crystal & symmetry & system & method & remark & result \\
\hline
Zr2CO & R-3m & -0.5% uniaxial strain along [0001] & OFR2 & - & calculated band gap Eg 0.00 eV \\
SrTiF5 & C2/c & at 6 GPa & r²SCAN & without LO-TO splitting & highest-frequency Γ mode without LO–TO splitting 609 cm⁻¹ \\